Simulation summary

formula & symmetry & system & theory & remark & result \\
\hline
WHfO4 & P21 & +4.5% shear strain between [100] and [010] & HSE06 & doubtful: it includes the strain energy of another functional's geometry & energy relative to the unstrained cell 6.343 meV/atom \\
Pb2GeS3 & P-3m1 & -2.4% biaxial strain in the (0001) plane & GGA-PBEsol & - & energy relative to the unstrained cell 7.793 meV/atom; mean in-plane stress, positive in tension -2.245 GPa \\
lonsdaleite Ge & - & +1.2% biaxial strain in the (10-10) plane & optB86b-vdW & doubtful: it includes the strain energy of another functional's geometry & energy relative to the unstrained cell -0.381 meV/atom \\
Al2AsSb & R3m & -1% biaxial strain in the (11-20) plane & TPSS & - & energy relative to the unstrained cell 2.128 meV/atom; mean in-plane stress, positive in tension -1.269 GPa \\
BaCaTi2O6 & P4mm & +3% biaxial strain in the (001) plane, other dimensions held & rigid-ion Morse (force field) & doubtful: it relaxed to a cell whose proportions differ from the given one's by over 8% & energy relative to the unstrained cell 23.57 meV/atom; mean in-plane stress, positive in tension 9.571 GPa \\
beta-Ga2O3 & C2/m & +3% biaxial strain in the (001) plane, other dimensions held & GFN1-xTB (tight binding) & - & energy relative to the unstrained cell 16.98 meV/atom; mean in-plane stress, positive in tension 7.606 GPa \\
Hf2Ti3C2N3 & Imm2 & -1% biaxial strain in the (001) plane & MACE-MPA-0 (machine-learned potential) & - & energy relative to the unstrained cell 4.062 meV/atom; mean in-plane stress, positive in tension -6.165 GPa \\
InGaSe2 & - & sheet, +0.75% biaxial strain in its plane & PET-MAD-S 1.6+D3(BJ) (machine-learned potential) & - & energy relative to the unstrained cell 0.944 meV/atom; mean in-plane stress, positive in tension 0.607 N/m \\
InAlGa2Sb4 & Pmm2 & +4.5% uniaxial strain along [010] & PET-OMat-S (machine-learned potential) & - & energy relative to the unstrained cell 11.70 meV/atom; uniaxial stress, positive in tension 2.564 GPa \\
MgHgZn2S4 & P3m1 & +2.4% biaxial strain in the (0001) plane, other dimensions held & PET-OMat-S (machine-learned potential) & - & energy relative to the unstrained cell 10.34 meV/atom; mean in-plane stress, positive in tension 2.858 GPa \\
Ge4SSe3 & Pm & -3% biaxial strain in the (001) plane & rev-vdW-DF2 & - & energy relative to the unstrained cell 14.65 meV/atom; mean in-plane stress, positive in tension -3.619 GPa \\
GeSi3 & P3m1 & +2.4% biaxial strain in the (0001) plane & RPBE & - & energy relative to the unstrained cell 14.69 meV/atom; mean in-plane stress, positive in tension 4.323 GPa \\